Simulation summary

GGA-PBE gives PaRu (Cmcm) a volume of 21 Å^3/atom.

PBEsol gives SiO2: α-quartz with 3 Ge and 1 O added, and 3 Si removed, in charge state −2, structure 8a6755 an E_rel (start = 0) of -1.00 eV.

r²SCAN predicts that RhPt2Zn (P2/m) has a volume of 14 Å^3/atom.

GGA-PBEsol gives −2.05%-strained Si-polar 3C-SiC(111) with adsorbed bromine (remark: counted from the hydrogen-terminated face) an additional surface stress of -11.1 N/m.